Computed values

r²SCAN on r²SCAN+rVV10 geometries gives a Hf atom (bonded to 4 Cl, and to 3 O of the surface) of intact adsorbed HfCl4 on hydroxyl-covered monoclinic HfO2(001) with a bridging OH density of 7.6 × 10¹⁴ cm⁻² (at a coverage of 0.95/nm²) (remark: partly dissociated, with a bond stretched by over 18%) a ground-state Bader charge of Hf of 2.50 e, a Bader charge on Hf in the core-hole state, including the charge of the hole of 2.53 e and an extra electrons in the adsorbate's Bader volumes with the core hole relative to the ground state (overestimate of charge transfer) of 0.36.